Calculated properties

## MoVS₄, two-dimensional structure
DFT (PBE) results
work function: 5.93 eV

## HfSnSe2S2, sheet, +0.8% uniaxial strain in its plane, at right angles to a shortest lattice vector
DFT (PBE) results
remark: doubtful
work function: 6.01 eV

## Ti2SSe3, sheet
DFT (PBEsol) results
work function: 5.47 eV

## HfNbS4, sheet, on the lattice of HfNbSe4
WC results
work function: 5.53 eV

## ReSSe, two-dimensional structure
DFT (PBE) results
remark: doubtful
work function: 4.16 eV

## NbSSe, sheet
DFT (PBEsol) results
remark: doubtful
work function: 5.88 eV

## C, sheet, +2% uniaxial strain in its plane, at right angles to a shortest lattice vector
revPBE results
work function: 4.23 eV

## VHfSe₄, two-dimensional structure, biaxially strained in plane by +1%
hybrid DFT (HSE06) results
remark: doubtful: this k-mesh is coarse for a metal
work function: 5.93 eV

## SnHfSe₄, two-dimensional structure
optB88-vdW results
work function: 6.09 eV

## PbCuO₂, two-dimensional structure
DFT (PBEsol) results
remark: doubtful
work function: 5.35 eV

## ZrSrTe₆, two-dimensional structure, biaxially strained in plane by +3.6%
DFT (PBE) results
remark: doubtful
work function: 4.61 eV

## molybdenum(IV) sulfide (MoS₂), two-dimensional structure, biaxially strained in plane by -1%
DFT (r2SCAN) results
work function: 5.92 eV